| Formula | Space group | Case | Method | Remark | Result | expt. |
|---|---|---|---|---|---|---|
| zinc blende AlN with Li on 8.33% of the cation sites and Hf on 16.7% of the cation sites | - | stress-free, one quasi-random Al36Hf8Li4N48 cell | DFT-PBEsol | not checked against measurements | a 4.484 angstrom | - |
| AlN:Ga,Y (16.7 and 16.7 cat%, respectively), layered hexagonal structure with the layers fixed flat | - | fully relaxed, single Al$_{32}$Ga$_8$Y$_8$N$_{48}$ SQS | r2SCAN+rVV10 | not checked against measurements | a 3.408 angstrom; lattice parameter c 4.427 angstrom | - |
| wurtzite GaN with Be on 4.17% of the cation sites and Hf on 4.17% of the cation sites | - | stress-free, one quasi-random Ga44Be2Hf2N48 cell | DFT-HSE06 | not checked against measurements | a 3.188 angstrom; lattice parameter c 5.166 angstrom | - |
| B1-phase ZnO with Ce occupying 2.08% of the cation sites and 2.08% of the cation sites vacant for charge compensation | - | fully relaxed, single Zn$_{46}$CeO$_{48}$ SQS | DFT-r2SCAN | not checked against measurements | a 4.284 angstrom | - |
| AlN:Mg,Ti (8.33 and 8.33 cat%, respectively), layered hexagonal structure with the layers fixed flat | - | epitaxially strained to the (0001) plane of the wurtzite phase at +2% biaxial strain, single Al$_{40}$Mg$_4$Ti$_4$N$_{48}$ SQS | DFT-r2SCAN | not checked against measurements | a 3.214 angstrom; lattice parameter c 4.320 angstrom | - |
| beryllium-doped ZnO, hexagonal BN-like polymorph with planarity enforced, 25% cation-site doping | - | epitaxially strained to the (0001) plane of the wurtzite phase at 0% biaxial strain, single Zn$_{36}$Be$_{12}$O$_{48}$ SQS | DFT-r2SCAN | not checked against measurements | a 3.097 angstrom; lattice parameter c 5.076 angstrom | - |
| rock-salt MgO with 1 B for Mg and 1 N for O in 16 formula units | - | lowest arrangement found, stress-free, space group Cm, pseudocubic axes a ≤ b ≤ c | r2SCAN+rVV10 | not checked against measurements | lattice constant a 4.190 angstrom; unit cell parameter b 4.206 angstrom; c 4.206 angstrom; V/Z 18.53 Å^3; maximum lattice angle deviation from 90° 0.6 deg | - |
| rutile TiO$_2$ with 1 Zn substituting for Ti and 1 Zn interstitial per 16 formula units | - | stress-free Cm structure, most stable atomic arrangement found, ideal rutile cell setting (a ≤ b) | DFT-PBEsol | not checked against measurements; the rutile cell can't hold a distortion that may lower it | lattice constant a 4.614 angstrom; unit cell parameter b 4.700 angstrom; c 2.940 angstrom; V/Z 31.88 Å^3; maximum lattice angle deviation from 90° 0.6 deg | - |
| rock salt Zn0.67Mg0.33O with Sc on 4.17% of the cation sites and compensating vacancies on 2.08% of the cation sites | - | stress-free, one quasi-random Zn29Mg16Sc2O48 cell | DFT-PBEsol | not checked against measurements | a 4.255 angstrom | - |
| hexagonal WC | P-6m2, hexagonal | WC structure, under 8 GPa hydrostatic compression | RPBE | - | lattice constant a 2.912 angstrom; c 2.841 angstrom | WC (hP2, P-6m2) at ambient pressure: a = 2.91 Å |
| 8-formula-unit BaTiO$_3$ perovskite supercell with 1 Na substituted for Ba and 1 Nb for Ti | - | single SQS cell, stress σ = 0, SG R3m, pseudocubic setting with a ≤ b ≤ c | DFT-PBEsol | not checked against measurements | lattice constant a 3.987 angstrom; unit cell parameter b 3.987 angstrom; c 3.987 angstrom; V/Z 63.37 Å^3; mean interoctahedral B–X–B bond angle 172.8 deg; maximum lattice angle deviation from 90° 0.1 deg | - |
| GaN:Zn,Ti (8.33 and 8.33 cat%, respectively), layered hexagonal structure with the layers fixed flat | - | epitaxially strained to the (0001) plane of the wurtzite phase at 0% biaxial strain, single Ga$_{40}$Zn$_4$Ti$_4$N$_{48}$ SQS | DFT (LDA) | not checked against measurements | a 3.169 angstrom; lattice parameter c 4.915 angstrom | - |
| layered h-Al$_{0.75}$Sc$_{0.25}$N (constrained flat) doped with 2.08 cat.% Hf and with C on 2.08% of the anion sites | - | fully relaxed, single Al$_{35}$Sc$_{12}$HfCN$_{47}$ SQS | r2SCAN+rVV10 | not checked against measurements | a 3.404 angstrom; lattice parameter c 4.273 angstrom | - |
| vacancy-compensated Hf-doped zinc-blende ZnO (Hf on 2.08% and vacancies on 2.08% of cation sites) | - | fully relaxed, single Zn$_{46}$HfO$_{48}$ SQS | DFT-PBEsol | not checked against measurements | a 4.558 angstrom | - |